DFT results

| Crystal | Space group | Case | Functional | Result |
|---|---|---|---|---|
| Ge3N8Si2Sn | Pm, no. 6 | - | GGA-PBEsol | cell parameter a 7.909 Å; lattice parameter b 3.075 Å; c 8.065 Å |
| GeSnTe2 | Pmn21, no. 31 | Bi substituting for Sn (Bi_Sn), 25% Bi-doped | rVV10 | cell parameter a 4.365 Å; lattice parameter b 12.31 Å; c 4.715 Å; average nearest-neighbor distance at the 3-coordinate dopant site 3.086 Å; volumetric strain based on volume per atom -0.898 % |
| C3V2W | P-62c, no. 190 | - | GGA-PBEsol | cell parameter a 4.916 Å; c 5.437 Å; D_calc 9.390 g/cc; mean nearest-neighbour distance 2.123 Å; shortest nearest-neighbor distance 2.116 Å |
| beta-silicon carbide | - | Ga substituting for Si (Ga_Si), site fraction 1/16 | r²SCAN | cell parameter a 4.373 Å; volumetric strain based on volume per atom 1.259 % |